- K2LuAlO4 (space group No. 10): r²SCAN electron band mass 0.42 mₑ
- Cs2CdO2 (space group No. 139): GGA-PBEsol electron band mass 0.63 mₑ
- Mg2Zn4Se4STe (space group No. 1): HSE06 electron band mass 0.16 mₑ
- AlNbO4 (space group P2/c): GGA-PBEsol electron band mass 1.34 mₑ
- ScInS2 (space group No. 166): optB88-vdW electron band mass 0.96 mₑ
- SnMgSeTe (space group No. 186): MS1 electron band mass 0.34 mₑ
- Li2CaI4 (space group C2/m): r2SCAN+D3(BJ)-ATM electron band mass 0.77 mₑ
- Ba2AlTaO6 (space group Fm-3m): vdW-DF-cx electron band mass 0.84 mₑ